formula, space group, theory, calculated E_gap [eV]
WFe3Si2, P4/mmm, GGA-PBEsol, 0.00